DFT results

HSE predicts that the N-Ge pair (Nᵢ–Ge_Ga) in wurtzite GaN in P6₃mc (charge +1, spin 1/2, about C1 symmetry, nucleus: Ga with 4 N at 1.91 to 1.94 Å, 2.64 Å from the atom with the most spin) has a quadrupole coupling eQVzz/h of ⁶⁹Ga of 28.8 MHz, a field-gradient asymmetry η of 0.40, a net spin on the atom (in its Voronoi cell) of 0.018 electrons, a net s spin on the atom (in its PAW sphere) of 0.005 electrons, a net p spin on the atom (in its PAW sphere) of 0.015 electrons and a net d spin on the atom (in its PAW sphere) of 0.008 electrons.

HSE predicts that the vacancy-Li pair (V_O–Li_Ga) in β-Ga₂O₃ (charge +2, spin 1, on the Ga site with 4 O at a mean 1.84 Å and the O site with 3 Ga at a mean 1.91 Å, about Cs symmetry, nucleus: Ga with 4 O at 1.82 to 1.86 Å, 3.3 Å from the atom with the most spin) has a quadrupole coupling eQVzz/h of ⁶⁹Ga of -19.8 MHz, a field-gradient asymmetry η of 0.64, a net spin on the atom (in its Voronoi cell) of -0.004 electrons, a net s spin on the atom (in its PAW sphere) of -0.002 electrons, a net p spin on the atom (in its PAW sphere) of -0.004 electrons and a net d spin on the atom (in its PAW sphere) of 0.002 electrons.